Computed values

With r2SCAN+U, we obtain for NaUBr5 [C2/c] a mean Bader charge (Na) of 0.89 e, a mean Bader charge (U) of 2.26 e and a mean Bader charge (Br) of -0.63 e.
With DFT (r2SCAN), we obtain for Cu₅Sn [Cmmm] a mean Bader charge (Cu) of -0.05 e and a mean Bader charge (Sn) of 0.27 e.
With DFT (r2SCAN), we obtain for Sr₃Au₉In₂ [Immm] a mean Bader charge (Sr) of 1.47 e, a mean Bader charge (Au) of -0.62 e and a mean Bader charge (In) of 0.60 e.
Calculations on TaCo₃B₂ [Imma] with DFT (r2SCAN) yield a mean Bader charge (Ta) of 1.45 e, a mean Bader charge (Co) of -0.18 e and a mean Bader charge (B) of -0.46 e.
With DFT (r2SCAN), we obtain for Nd₂Mn₃Cu₉P₇ [P-6] a mean Bader charge (Nd) of 1.62 e, a mean Bader charge (Mn) of 0.99 e, a mean Bader charge (Cu) of 0.18 e and a mean Bader charge (P) of -1.12 e.
With DFT (r2SCAN), we obtain for RhPdSi [F-43m] a mean Bader charge (Rh) of -0.56 e, a mean Bader charge (Pd) of -0.47 e and a mean Bader charge (Si) of 1.04 e.
Calculations on C₁₅H₁₅NO₂ [P-1] with r2SCAN+rVV10 yield a mean Bader charge (C) of 0.14 e, a mean Bader charge (H) of 0.11 e, a mean Bader charge (O) of -1.23 e and a mean Bader charge (N) of -1.37 e.
With DFT (r2SCAN), we obtain for ScMg₂Ru [P4mm] a mean Bader charge (Sc) of 1.36 e, a mean Bader charge (Mg) of 0.68 e and a mean Bader charge (Ru) of -2.71 e.